Calculated properties

| Compound | Space group | System | Method | Result |
|---|---|---|---|---|
| PdCu4 | Cmmm, #65 | - | r²SCAN | computed energy gap 0.00 eV |
| RaTa8O14 | Pbam, #55 | - | r²SCAN | B_0 205 GPa |
| V3Cr2B6 (131) surface | Cmmm, #65 | spin polarization neglected | PBEsol | work function Φ 4.88 eV |
| wurtzite-derived Mg2SbN3 | Cmc21, #36 | - | HSE06 | computed direct band gap 2.77 eV; density 4.38 g/cm³; E_hull (compound itself excluded from the hull) 43 meV atom⁻¹ |